Calculations on C at the Σ9 symmetric tilt GB in bcc Mo with boundary plane (221) and tilt axis [1-10] (interstitial segregant, 3.36 atoms/nm² of boundary) with r2SCAN yield a shortest C-Mo distance of 2.09 Å, a Bader charge of the C solute of -1.53 e and an expansion normal to the boundary, relative to the clean one of 0.14 Å.